Formula	System	Method	Remark	Result
amorphous indium gallium oxide with an atomic In:Ga ratio of 1:2	O atom (bonded to 2 In and 1 Ga; 3.01 Å from the defect) at an O vacancy holding one H (charge -1; as H on metal; the missing O was bonded to 1 In and 2 Ga; nearest metals Ga at 1.6 Å, In at 1.7 Å, Ga at 2.1 Å, Ga at 3.2 Å and Ga at 3.8 Å)	HSE06 on r2SCAN geometries	such values missed their lab check; a learned potential made the glass; metals trap two of the electrons, and in HSE06 such forms are almost never as stable as charge +1	C_Q(¹⁷O) 5.75 MHz
amorphous InGaZnO_x (In/Ga/Zn molar ratio 1/4/1)	Ga atom (bonded to 5 O; 3.36 Å from the defect) at an O vacancy holding one H (charge -1; as H on metal; the missing O was bonded to 1 In, 2 Ga and 1 Zn; nearest metals Ga at 1.7 Å, Zn at 2.1 Å, In at 2.3 Å, Ga at 2.6 Å and Ga at 3.4 Å)	r2SCAN	such values missed their lab check; a learned potential made the glass; metals trap two of the electrons, and in HSE06 such forms are almost never as stable as charge +1; includes a lasting rearrangement of the glass	⁷¹Ga quadrupole coupling C_Q (eQV_zz/h) 11.7 MHz; quadrupolar asymmetry parameter ηQ 0.56
SiH₂I–I bond-breaking step SiH₂I₂* → SiH₂I* + I* on Si-terminated t-WSi₂(112) with 4.8 CH₃ nm⁻² preadsorbed	1.24 nm² cell	rev-vdW-DF2	this method missed its lab check on clean surfaces' barriers; the barrier may be too high, as the path starts above the reactants' lowest state; the surface itself rearranges; the layer rearranges into a higher form than its reference, and a lower one may exist	reaction barrier measured from the adsorbed reactant 1.25 eV; ETS − E(gas-phase reactant) 0.92 eV
Si(OCH₃)₄ + CH₃SH → Si(OCH₃)₃(SCH₃) + CH₃OH (gas-phase protonolysis)	-	PW6B95-D3(BJ)//ωB97X-D3(BJ)	-	ΔH of reaction at 298 K 55.2 kJ mol⁻¹
wurtzite gallium mononitride	Sn-O pair (Sn_Ga–O_N), in its lowest form at each charge	HSE06	not checked against measurements	defect relaxation volume for q = 0 9.8 Å^3; strain derivative of the formation energy in charge state 0 under tensile biaxial strain in the (001) plane -211 meV/%; strain sensitivity of the defect formation energy under [100] uniaxial tensile stress, signed minimum over orientations (q = 0) -94 meV/%; strain sensitivity of the defect formation energy under [100] uniaxial tensile stress, signed maximum over orientations (q = 0) -27 meV/%
fluorinated monoclinic HfO₂(001) surface with 7.6 bridging F atoms per nm²	surface Hf atom (bonded to 4 O and 2 F, and to O of the adsorbate; 1.0 Å below the adsorbate-free surface's top heavy atom) beside intact adsorbed H2O, coverage 0.95 per nm²	r2SCAN+rVV10	one of several forms of this termination; the surface is metastable, as it has a lower form	smallest bonded Hf–O distance 1.94 angstrom; longest Hf–O bond length 2.25 angstrom; smallest bonded Hf–F distance 2.10 angstrom; longest Hf–F bond length 2.16 angstrom; substrate–adsorbate bond distance d(Hf–O) 2.26 angstrom
bare Co(0001) surface	surface Co atom (bonded to 9 Co, and to B of the adsorbate; level with the adsorbate-free surface's top heavy atom) beside the adsorbed product of the step B2H6 → H* + B2H5* (B2H6 dissociates at its B-H bond), coverage 1.19 per nm²	r2SCAN+rVV10	the product may have lower forms	Co-Co bond length (min) 2.40 angstrom; maximum bond distance r_max(Co–Co) 2.50 angstrom; substrate–adsorbate bond distance d(Co–B) 2.18 angstrom
free-standing (101) slab of polar orthorhombic (Pca21) Hf₀.₅Zr₀.₅O₂ with 8 cation layers	polar axis c, Hf and Zr in alternate planes, with 3 HCl taken up on each face per 37 Å² cell	r2SCAN+rVV10	not checked against measurements; it may have no barrier to the lower form; only metastable	mean bond length of Cl bound to 1 cation at the polarization's positive face 2.40 angstrom; mean Bader charge of Cl bound to 1 cation(s) at the polarization's positive face -0.63 e; mean bond distance from Cl to its 3 nearest-neighbor cations at the surface the polarization points toward 2.74 angstrom; average Bader charge of 3-fold coordinated Cl on the positive polar surface -0.69 e; mean bond distance from O to its 3 nearest-neighbor cations at the surface the polarization points toward 2.13 angstrom; average Bader charge of 3-fold coordinated O on the positive polar surface -1.30 e
amorphous gallium zinc oxide with an atomic Ga:Zn ratio of 2:1	O atom (neighbours Ga at 1.79 Å (which has 4 O), Ga at 1.83 Å (4 O), Zn at 1.96 Å (4 O)), defect-free, quenched sample 4, 1 eV broadening, energy scale calibrated to ZnO's measured peak	r2SCAN with half a core hole	not checked against measurements; a learned potential made the glass	cross section at the 1st of 2 maxima in the O K-edge NEXAFS spectrum 1.47 Mb; O K-edge XAS intensity at the top of peak 2 of 2 (as a cross section) 0.72 Mb
amorphous In-Zn oxide (In:Zn = 5:1)	O atom (neighbours In at 2.14 Å (which has 6 O), In at 2.16 Å (6 O), In at 2.17 Å (5 O), In at 2.21 Å (5 O); 3.04 Å from the defect) at an O vacancy (charge 0; the missing O was bonded to 3 In; nearest metals In at 2.3 Å, In at 2.3 Å, In at 2.4 Å, In at 2.8 Å and In at 3.2 Å)	HSE06 on r2SCAN geometries	such values missed their lab check; a learned potential made the glass	C_Q(¹⁷O) 1.15 MHz; quadrupolar asymmetry parameter ηQ 0.79
InGaZnO₄ (amorphous, quench rate = 3 K/ps)	Ga atom (bonded to 4 O; 3.88 Å from the defect) at interstitial H (charge +1; as a hydroxyl; nearest metals Ga at 2.2 Å, Zn at 2.4 Å, Zn at 2.4 Å, Zn at 2.5 Å and In at 2.7 Å)	HSE06 on r2SCAN geometries	such values missed their lab check; a learned potential made the glass	⁷¹Ga quadrupole coupling C_Q (eQV_zz/h) 12.1 MHz
α-cristobalite SiO₂(101) with 4.9 Si–H per nm²	one impact of a neutral 25 eV Ar atom, incident along the normal, on a line that passes 0.66 Å from H 0.8 Å above the top and 1.16 Å from Si 0.5 Å below the top, slab at 0 K	r2SCAN molecular dynamics	one trajectory, not a mean	maximum depth d_max of Ar below the topmost host atom (negative above it) 0.40 angstrom; r_min(projectile–H) over the trajectory 1.46 angstrom; r_min(projectile–O) over the trajectory 1.86 angstrom; r_min(projectile–Si) over the trajectory 1.81 angstrom
amorphous indium zinc oxide with an atomic In:Zn ratio of 1:2	Zn atom (bonded to 4 O; 3.92 Å from the defect) at an O vacancy holding one H (charge +1; as H on metal; the missing O was bonded to 4 Zn; nearest metals Zn at 1.9 Å, Zn at 1.9 Å, Zn at 2.0 Å, Zn at 2.5 Å and Zn at 3.5 Å)	r2SCAN	such values missed their lab check; a learned potential made the glass	nuclear quadrupole coupling constant C_Q of ⁶⁷Zn 16.0 MHz; quadrupolar asymmetry parameter ηQ 0.78
hydroxylated α-Al2O3(0001), with 15.3 bridging OH per nm²	surface O atom (bonded to 2 Al, and to Si of the adsorbate; level with the adsorbate-free surface's top heavy atom; one of 2 alike) beside the adsorbed product of the step O-H* + O-SiH3* → (O)2SiH2* + H2 (earlier: SiH3(NiPr2) binds at O-H and loses NiPr2 as HNiPr2), coverage 0.73 per nm²	r2SCAN+rVV10	the product may have lower forms	smallest bonded O–Al distance 1.83 angstrom; longest O–Al bond length 2.00 angstrom; substrate–adsorbate bond distance d(O–Si) 1.63 angstrom
alpha-quartz germanium(IV) oxide	vacancy-S pair (V_O–S_O), in the lowest form on its migration path	DD-r2SCAN	a rival form or path lies close; depends on the cell's size; not checked against measurements	lowest eigenvalue of the elastic dipole tensor in charge state +2, with the Fermi level at the VBM (positive for lattice expansion) -10.6 eV; intermediate principal value of the elastic dipole tensor (positive = expansive) for charge state +2, Fermi level at the VBM 2.6 eV; elastic dipole tensor, max. principal value (q = +2, EF at VBM, > 0 for expansion) 6.9 eV
atomic nitrogen adsorbed on the Ir(111) surface with 3.1 preadsorbed acetylacetonate ligands per nm²	1.61 nm² cell, acac: acetylacetonate	rev-vdW-DF2	the layer rearranges into a lower form than its reference; the search may have missed a lower arrangement of the layer	shortest N–Ir bond length between adsorbate and surface 1.93 angstrom
4H-carborundum	Si-Si pair (Si_C–Si_C), in its lowest form at each charge	HSE06	not checked against measurements	P_min (q = 0), lowest principal value of the elastic dipole tensor Pij (P > 0 for expansion) 40.4 eV; median of the three elastic dipole tensor eigenvalues for the defect with charge 0 (positive when the crystal tends to expand) 45.8 eV; largest principal value of the elastic dipole tensor in charge state 0 (positive for lattice expansion) 47.0 eV
bimolecular gas-phase exchange Hf(CH₃O)₄ + GeH₄ → HfH(CH₃O)₃ + GeH₃OCH₃	-	collision-limit rate theory on r2SCAN-D4//ωB97X-D3(BJ)	not checked against measurements; no saddle was found, and the real rate may be far lower	log10 k∞ at 100 °C (upper limit, k∞ in cm³ molecule⁻¹ s⁻¹) -27.9; log10 k∞ at 200 °C (upper limit, k∞ in cm³ molecule⁻¹ s⁻¹) -23.5; log10 k∞ at 300 °C (upper limit, k∞ in cm³ molecule⁻¹ s⁻¹) -20.6; log10 k∞ at 400 °C (upper limit, k∞ in cm³ molecule⁻¹ s⁻¹) -18.5
amorphous In-Ga-Zn oxide (In:Ga:Zn = 1:2:1)	Zn atom (bonded to 5 O; 3.85 Å from the defect) at interstitial H (charge +1; as a hydroxyl; nearest metals Ga at 2.4 Å, Ga at 2.5 Å, Zn at 2.9 Å, In at 3.1 Å and Ga at 3.2 Å)	HSE06 on r2SCAN geometries	such values missed their lab check; a learned potential made the glass	nuclear quadrupole coupling constant C_Q of ⁶⁷Zn -13.4 MHz
bare W(110) surface	Si atom (bonded to 3 Cl and Si; one of 2 alike) of intact adsorbed Si2Cl6, coverage 0.88 per nm²	r2SCAN+rVV10	at best metastable, as a reacted form is lower	smallest bonded Si–Cl distance 2.03 angstrom; longest Si–Cl bond length 2.07 angstrom; Si–Si bond length 2.33 angstrom; vertical offset Δz from the highest non-H atom of the pre-adsorption surface 3.7 angstrom
amorphous Ga-Zn oxide (Ga:Zn = 1:5)	Ga atom (neighbours O at 1.84, 1.85 and 1.87 Å; H at 1.62 Å; nearest metal Zn at 2.95 Å; 1.62 Å from the defect) at an O vacancy holding two H (charge 0; as two H on metals; the missing O was bonded to 2 Ga and 1 Zn; nearest metals Ga at 1.8 Å, Zn at 2.0 Å, Ga at 2.8 Å, Zn at 3.2 Å and Zn at 3.3 Å)	r2SCAN	such values missed their lab check; a learned potential made the glass; includes a lasting rearrangement of the glass	⁷¹Ga quadrupole coupling C_Q (eQV_zz/h) -6.7 MHz; quadrupolar asymmetry parameter ηQ 0.63
the reaction AlH3(N(CH3)3)* → AlH3* + N(CH3)3* on Al-terminated Al3Ta(110) precovered with 5.7 I per nm²	1.4 nm² cell	harmonic transition-state theory on r2SCAN+rVV10//rev-vdW-DF2	the same calculation in rev-vdW-DF2 missed its lab check on clean surfaces' barriers; the surface itself rearranges; the layer rearranges into a higher form than its reference, and a lower one may exist; only an estimate, as no saddle converged; may be too fast, as any rise to the separated fragments isn't counted	log10 of the reactive sticking coefficient at 300 °C, neglecting site blocking by the layer -0.6
aqueous cleavage of the Si-H bond of Si-H on the dimer of a nine-atom cage cut from Si(100) and capped with H (a cluster model of silicon) by OH⁻ with N(CH3)4⁺	3 further explicit waters, etchant at 1 mol/L, its parts already together, associative path	ωB97M-V/C-PCM//B3LYP-D4	this method missed its lab check	ΔG‡(25 °C, largest rise from reactants or any earlier minimum) 57.9 kJ mol⁻¹; log10(k_Eyring/s⁻¹) per bond at 25 °C with 1 mol/L pre-associated etchant 2.6
tungsten cluster (n = 6) on a bare RuAl(110) substrate	lowest form found, unreacted with the surface	r2SCAN+rVV10	this method missed its lab check; the program warned about an electronic state; the slab's magnetism may be an artefact	binding energy per atom relative to isolated adatoms (positive = bound) 0.48 eV; detachment energy of one atom to an isolated adatom 0.47 eV; E_form per atom (vs. bulk metal) 1.62 eV; cohesive energy per atom of the adsorbed cluster, including its bonding to the surface, vs. free atoms (positive = bound) 6.73 eV; energy required to break up into separate 4- and 2-atom clusters on the surface 1.40 eV; energy required to break up into separate 3- and 3-atom clusters on the surface 1.70 eV